DFT results

Q: What does DFT-r2SCAN give for orthorhombic ScIn$_2$N$_3$ (Pnma, No. 62) (spin polarisation off)?
A: The ρ is 6.36 g cm⁻³ and the cohesive energy per atom is 4.39 eV/atom.